According to DFT-r2SCAN, CaScCo$_{4}$ (No. 216) has a magnetisation of 0.66 T and a spin polarisation at Fermi level of -78 %.